When CuInY [P6̄2m, No. 189] (DFT-r2SCAN optimised crystal structure) is calculated with r2SCAN + spin-orbit coupling, the (ρ₀λ)_a, constant mean free path is 38.5 ×10⁻¹⁶ Ω m², the resistivity–mean free path product for transport along c, constant-λ approximation is 9.88 ×10⁻¹⁶ Ω m² and the ρ×λ figure of merit (constant mean free path, from the isotropic average of the conductivity tensor) is 19.6 ×10⁻¹⁶ Ω m².
When NaPd₃Si₂ [Imm2, No. 44] (r2SCAN cell and atomic positions, with b > a > c) is calculated with PBEsol, the (ρ₀λ)_a, constant mean free path is 32.2 ×10⁻¹⁶ Ω m², the resistivity–mean free path product for transport along b, constant-λ approximation is 24.5 ×10⁻¹⁶ Ω m², the resistivity–mean free path product for transport along c, constant-λ approximation is 26.9 ×10⁻¹⁶ Ω m² and the ρ×λ figure of merit (constant mean free path, from the isotropic average of the conductivity tensor) is 27.5 ×10⁻¹⁶ Ω m².